According to r2SCAN meta-GGA, the (112) surface plane of scandium platinum carbide (Sc3PtC4) in #71 has a work function of 3.49 eV.

According to DFT (PBEsol), the (102) surface of HfTi2Cr3Ge3 in Amm2 has a surface energy per unit area of 2.11 J m⁻².

According to r2SCAN meta-GGA, the (041) surface plane of lanthanum iron oxide (La4Fe6O15) in #8 has a surface energy per unit area of 1.07 J m⁻².

At the r2SCAN meta-GGA level, lithium silver fluoride (LiAgF4) in #15 shows a theoretical Eg (direct) of 1.85 eV.